DFT results

Formula	System	Functional	Surface-normal KE of Mo (t = 15.25 fs) [eV]	Surface-normal KE of Mo (t = 32.52 fs) [eV]	Surface-normal KE of Mo (t = 51.16 fs) [eV]	Surface-normal KE of Mo (t = 74.04 fs) [eV]	Surface-normal KE of Mo (t = 103.46 fs) [eV]	Surface-normal KE of Mo (t = 136.15 fs) [eV]
clean Mo(100) surface after addition of 5.1 F/nm²	recoil ejection of Mo from the surface, Mo kicked along the outward surface normal with 7.082 eV, bonded by 9 Mo-Mo and 1 Mo-F bonds, 1.48 Å beneath the topmost atom, 0.79 nm² supercell, T = 0 K, single trajectory	r2SCAN molecular dynamics	5.41	3.62	2.76	1.96	1.28	0.83